First-principles data

crystal; symmetry; method; bulk modulus B [GPa]
ThAl3; Pm-3m; r²SCAN; 83
Fe3Li5Mn2O10; C2/c; r2SCAN+U; 136
NP2Zr6; C2/m; r²SCAN; 147
V8GaC4; C2/m; DFT-LDA; 228